First-principles data

Compound  Space group  Method  ⟨d⟩ from the Ge site to its 12 NNs [Å]
La₆Ca₃BC₂Ge₃  C2/m, monoclinic  DFT-r2SCAN  3.611